Calculations on Ta5W2C7 (R-3m) with PBE yield a volume per atom of 11.0 Å^3/atom. Calculations on rock-salt HfC (Fm-3m) (+1% biaxial strain in the (001) plane) with RPBE yield a volume per atom of 13.0 Å^3/atom. With MACE-MPA-0 (machine-learned potential), we obtain for SrPbZr2O6 (I-42m) (-1.5% biaxial strain in the (001) plane) a volume per atom of 14.2 Å^3/atom. Calculations on Ti2WCu3 (P3m1) (under 15 GPa pressure) with SevenNet-0 (machine-learned potential) yield a volume per atom of 13.2 Å^3/atom.